First-principles data

We ran optB88-vdW//rev-vdW-DF2 on the surface reaction H2* + O* → OH* + H* on the Mo(321) surface (remark: not checked against measurements) and found that its reaction energy (each species adsorbed separately) is -0.32 eV.
We ran rev-vdW-DF2 on the reaction CH3C(C)CH2* → CH3C(C)CH* + H* on Ru(0001) (remark: not checked against measurements) and found that its reaction energy (each species adsorbed separately) is -0.24 eV.